Computed values

* the reaction AlCl2* + CuCl* → AlCl3* + Cu* on Al/Cu-terminated η2-CuAl(001) (axes b < c < a): rev-vdW-DF2 (remark: the saddle is only one stage's, and another may be higher; DFT didn't follow the whole path) breaking Cu-Cl bond distance at the TS 3.52 angstrom, aluminum-chlorine distance in the activated complex (bond being formed) 2.23 angstrom, absolute value of the transition-state imaginary frequency, frozen slab 34 cm⁻¹, q_ads(TS), net Bader charge -1.73 e, zero-point energy correction to the forward activation energy 0.00 eV